Calculated properties

With RPBE, we obtain for F at the Σ9 (221)[1-10] symmetric tilt grain boundary in bcc Mo (1.12 solute atoms per nm²) (remark: the same calculation in r2SCAN missed its lab check) an E_seg at the most stable site (reference: most stable site in bulk Mo, negative = bound) of -2.63 eV.